Calculated properties

| formula | case | theory | remark | mean Br-Y ICOHP (added Br bonded to 3 Y) [eV] | mean Br-Y bond order ICOBI (added Br bonded to 3 Y) |
|---|---|---|---|---|---|
| hydroxylated bixbyite Y2O3(111) with a bridging OH coverage of 3.1 per nm², in which 1.0 OH per nm² have been replaced by Br | 1.94 nm² cell | r2SCAN+rVV10 | from a provisional projection | -1.86 | 0.30 |